DFT results

AuNiSn (I4/mmm), (001) surface, 12.5 Å film by LDA -> work function 4.62 eV
MnP-type NiSi (Pnma), (001) surface, 11.0 Å film by PBEsol -> work function 4.47 eV [measured: NiSi (Pnma): work function 4.82 eV]
TaVN<sub>2</sub> (No. 187), (11-20) facet, d<sub>slab</sub> = 8.6 Å by PBE -> work function 4.25 eV
AuTl2 (I4/mcm), (101) surface, 11.1 Å film by r²SCAN -> work function 3.73 eV
tistarite (dititanium trioxide), (0001) facet, d<sub>slab</sub> = 9.3 Å by PBEsol -> work function 3.19 eV [measured: Ti2O3 (R-3c): work function 3.9 eV (single crystal, (10-12) face, UHV cleaved)]
B2 PdCu (Pm-3m), (110) surface, 12.8 Å film by PBE -> work function 5.04 eV
NbAl (Cmmm), (010) surface, 19.3 Å film by r2SCAN+rVV10 -> work function 4.22 eV
hcp copper, (0001) facet, d<sub>slab</sub> = 19.1 Å by revPBE -> work function 4.65 eV [measured: Cu (Fm-3m): work function 4.65 eV (clean metal electrode)]
tantalum(IV) carbide, (11-20)-oriented film, ca. 8 Å thick, outermost tantalum exchanged for tungsten by PBEsol -> work function 4.67 eV
NiAuCu<sub>2</sub>In<sub>2</sub> (No. 156), (11-20) facet, d<sub>slab</sub> = 8.8 Å by PBEsol -> work function 4.46 eV
CuSn<sub>4</sub> (No. 68), (110) facet, d<sub>slab</sub> = 5.6 Å by PBE -> work function 4.26 eV
PdTa<sub>2</sub>S<sub>3</sub>Se<sub>3</sub>, 2D sheet by PBEsol (remark: doubtful) -> work function 5.48 eV
NiMoP<sub>2</sub> (No. 194), (10-10) facet, d<sub>slab</sub> = 5.8 Å by r²SCAN -> work function 4.92 eV
TiTaCN (No. 160), (11-20) facet, d<sub>slab</sub> = 9.2 Å by PBE -> work function 3.30 eV
NaCl-type yttrium monoselenide, (001) facet, d<sub>slab</sub> = 14.2 Å by r²SCAN -> work function 2.62 eV
MgLaHg<sub>2</sub> (No. 225), (110) facet, d<sub>slab</sub> = 10.5 Å by PBE -> work function 3.53 eV
KYF<sub>2</sub>I<sub>2</sub> (No. 160), 2D sheet, 1-layer by LDA (remark: doubtful) -> work function 6.72 eV
InAl<sub>3</sub> (No. 47), (110) facet, d<sub>slab</sub> = 9.6 Å by PBE -> work function 3.94 eV
Au<sub>9</sub>HgSn<sub>2</sub> (No. 5), (100) facet, d<sub>slab</sub> = 13.2 Å by r²SCAN -> work function 4.64 eV
IrNiSi<sub>2</sub>, (010)-oriented film, film thickness ~12 Å, plane indexed on the ordered lattice, Pt replacing the outermost Ir atoms by r2SCAN+rVV10 -> work function 4.73 eV
Ca2PdCd, (010) film, about 8 Å thick (on the ordered crystal's own axes), with Sr for the outermost Ca by PBEsol -> work function 2.59 eV
NbW (P21/m), (001) surface, 10.6 Å film by PBE -> work function 3.67 eV
TiRe, (010) film, about 9 Å thick ({110} on the underlying cubic axes), with Hf for the outermost Ti by LDA -> work function 4.66 eV
CuAl<sub>4</sub> (No. 12), (001) facet, d<sub>slab</sub> = 17.8 Å by r²SCAN -> work function 4.28 eV